* an isolated pair of neutral C and Ta atoms, lowest electronic state found, head-on collision, by centre-of-mass energy: scalar-relativistic LDA (remark: not checked against measurements; lacks spin-orbit coupling, which matters here) distance of closest approach at 1 eV 1.295 Å, distance of closest approach at 3 eV 1.261 Å, distance of closest approach at 10 eV 1.173 Å, distance of closest approach at 30 eV 1.032 Å, distance of closest approach at 100 eV 0.829 Å
* Li + Mg system (two neutral atoms in free space), lowest electronic state found, head-on collision, vs. center-of-mass energy: scalar-relativistic LDA (remark: not checked against measurements) distance of closest approach at 1 eV 2.009 Å, distance of closest approach at 3 eV 1.622 Å, distance of closest approach at 10 eV 1.138 Å, distance of closest approach at 30 eV 0.821 Å, distance of closest approach at 100 eV 0.566 Å, distance of closest approach at 300 eV 0.3541 Å
* C + Na system (two neutral atoms in free space), lowest electronic state found, head-on collision, vs. center-of-mass energy: scalar-relativistic CCSD(T) (remark: not checked against measurements) distance of closest approach at 1 eV 1.587 Å, distance of closest approach at 3 eV 1.469 Å, distance of closest approach at 10 eV 1.186 Å, distance of closest approach at 30 eV 0.878 Å, distance of closest approach at 100 eV 0.621 Å, distance of closest approach at 300 eV 0.4349 Å
* an isolated pair of neutral Br and Lu atoms, lowest electronic state found, head-on collision, by centre-of-mass energy: scalar-relativistic r2SCAN (remark: not checked against measurements) distance of closest approach at 1000 eV 0.673 Å, distance of closest approach at 3000 eV 0.4967 Å
* Kr + Ta system (two neutral atoms in free space), lowest electronic state found, head-on collision, vs. center-of-mass energy: scalar-relativistic MP2 (remark: not checked against measurements; lacks spin-orbit coupling, which matters here) distance of closest approach at 1 eV 2.368 Å, distance of closest approach at 3 eV 2.077 Å, distance of closest approach at 10 eV 1.776 Å, distance of closest approach at 30 eV 1.489 Å, distance of closest approach at 100 eV 1.185 Å
* N + Kr system (two neutral atoms in free space), lowest electronic state found, head-on collision, vs. center-of-mass energy: scalar-relativistic LDA (remark: not checked against measurements) distance of closest approach at 1 eV 2.084 Å, distance of closest approach at 3 eV 1.569 Å, distance of closest approach at 10 eV 1.289 Å, distance of closest approach at 30 eV 1.070 Å, distance of closest approach at 100 eV 0.836 Å, distance of closest approach at 300 eV 0.613 Å
* Ar + Mo system (two neutral atoms in free space), lowest electronic state found, head-on collision, vs. center-of-mass energy: scalar-relativistic ωB97M-V (remark: not checked against measurements) distance of closest approach at 1 eV 2.352 Å, distance of closest approach at 3 eV 1.989 Å, distance of closest approach at 10 eV 1.652 Å, distance of closest approach at 30 eV 1.362 Å, distance of closest approach at 100 eV 1.053 Å, distance of closest approach at 300 eV 0.807 Å
* Mg + Mn system (two neutral atoms in free space), lowest electronic state found, head-on collision, vs. center-of-mass energy: scalar-relativistic MP2 (remark: not checked against measurements) distance of closest approach at 300 eV 0.637 Å, distance of closest approach at 1000 eV 0.4243 Å, distance of closest approach at 3000 eV 0.277 Å
* Si + Pd system (two neutral atoms in free space), lowest electronic state found, head-on collision, vs. center-of-mass energy: scalar-relativistic CCSD(T) (remark: not checked against measurements) distance of closest approach at 3000 eV 0.3612 Å
* an isolated pair of neutral Ir and Au atoms, lowest electronic state found, head-on collision, by centre-of-mass energy: scalar-relativistic Hartree-Fock (remark: not checked against measurements; lacks spin-orbit coupling, which matters here) distance of closest approach at 1 eV 2.202 Å, distance of closest approach at 3 eV 2.046 Å, distance of closest approach at 10 eV 1.806 Å, distance of closest approach at 30 eV 1.555 Å, distance of closest approach at 100 eV 1.268 Å
* Ba + Os system (two neutral atoms in free space), lowest electronic state found, head-on collision, vs. center-of-mass energy: scalar-relativistic CCSD(T) (remark: not checked against measurements) distance of closest approach at 1000 eV 0.768 Å, distance of closest approach at 3000 eV 0.566 Å
* Fe + Te system (two neutral atoms in free space), lowest electronic state found, head-on collision, vs. center-of-mass energy: scalar-relativistic ωB97M-V (remark: not checked against measurements) distance of closest approach at 1000 eV 0.619 Å, distance of closest approach at 3000 eV 0.4442 Å
* B + Y system (two neutral atoms in free space), lowest electronic state found, head-on collision, vs. center-of-mass energy: scalar-relativistic MP2 (remark: not checked against measurements) distance of closest approach at 1000 eV 0.3742 Å, distance of closest approach at 3000 eV 0.2273 Å
* Ru + Tl system (two neutral atoms in free space), lowest electronic state found, head-on collision, vs. center-of-mass energy: scalar-relativistic r2SCAN (remark: not checked against measurements) distance of closest approach at 300 eV 0.991 Å, distance of closest approach at 1000 eV 0.747 Å, distance of closest approach at 3000 eV 0.548 Å
* B + Cu system (two neutral atoms in free space), lowest electronic state found, head-on collision, vs. center-of-mass energy: scalar-relativistic r2SCAN (remark: not checked against measurements) distance of closest approach at 1000 eV 0.3218 Å, distance of closest approach at 3000 eV 0.1982 Å
* Na + Cu system (two neutral atoms in free space), lowest electronic state found, head-on collision, vs. center-of-mass energy: scalar-relativistic PBE0 (remark: not checked against measurements) distance of closest approach at 1 eV 1.738 Å, distance of closest approach at 3 eV 1.580 Å, distance of closest approach at 10 eV 1.333 Å, distance of closest approach at 30 eV 1.100 Å, distance of closest approach at 100 eV 0.859 Å, distance of closest approach at 300 eV 0.634 Å
* Al + Ag system (two neutral atoms in free space), lowest electronic state found, head-on collision, vs. center-of-mass energy: scalar-relativistic ωB97M-V (remark: not checked against measurements) distance of closest approach at 1 eV 1.826 Å, distance of closest approach at 3 eV 1.709 Å, distance of closest approach at 10 eV 1.499 Å, distance of closest approach at 30 eV 1.263 Å, distance of closest approach at 100 eV 1.003 Å, distance of closest approach at 300 eV 0.765 Å
* Ca + Ag system (two neutral atoms in free space), lowest electronic state found, head-on collision, vs. center-of-mass energy: scalar-relativistic PBE0 (remark: not checked against measurements) distance of closest approach at 1000 eV 0.592 Å, distance of closest approach at 3000 eV 0.4031 Å
* P + K system (two neutral atoms in free space), lowest electronic state found, head-on collision, vs. center-of-mass energy: scalar-relativistic MP2 (remark: not checked against measurements) distance of closest approach at 1 eV 2.165 Å, distance of closest approach at 3 eV 1.897 Å, distance of closest approach at 10 eV 1.517 Å, distance of closest approach at 30 eV 1.236 Å, distance of closest approach at 100 eV 0.958 Å, distance of closest approach at 300 eV 0.679 Å
* an isolated pair of neutral Rh and Re atoms, lowest electronic state found, head-on collision, by centre-of-mass energy: scalar-relativistic MP2 (remark: not checked against measurements; lacks spin-orbit coupling, which matters here; far from CCSD(T), as second order isn't enough) distance of closest approach at 1 eV 1.697 Å, distance of closest approach at 3 eV 1.654 Å, distance of closest approach at 10 eV 1.547 Å
* Sc + Y system (two neutral atoms in free space), lowest electronic state found, head-on collision, vs. center-of-mass energy: scalar-relativistic r2SCAN (remark: not checked against measurements) distance of closest approach at 1000 eV 0.565 Å, distance of closest approach at 3000 eV 0.3879 Å
* Zr + Au system (two neutral atoms in free space), lowest electronic state found, head-on collision, vs. center-of-mass energy: scalar-relativistic CCSD(T) (remark: not checked against measurements) distance of closest approach at 1 eV 1.969 Å, distance of closest approach at 3 eV 1.880 Å, distance of closest approach at 10 eV 1.698 Å, distance of closest approach at 30 eV 1.469 Å, distance of closest approach at 100 eV 1.201 Å, distance of closest approach at 300 eV 0.965 Å
* single gas-phase pair of neutral Ag atoms, lowest electronic state found, head-on collision, vs. center-of-mass energy: scalar-relativistic ωB97M-V (remark: not checked against measurements) distance of closest approach at 1 eV 2.014 Å, distance of closest approach at 3 eV 1.907 Å, distance of closest approach at 10 eV 1.716 Å, distance of closest approach at 30 eV 1.491 Å, distance of closest approach at 100 eV 1.209 Å, distance of closest approach at 300 eV 0.950 Å
* Nb + Lu system (two neutral atoms in free space), lowest electronic state found, head-on collision, vs. center-of-mass energy: scalar-relativistic PBE0 (remark: not checked against measurements) distance of closest approach at 1 eV 1.904 Å, distance of closest approach at 3 eV 1.799 Å, distance of closest approach at 10 eV 1.615 Å, distance of closest approach at 30 eV 1.410 Å, distance of closest approach at 100 eV 1.155 Å, distance of closest approach at 300 eV 0.929 Å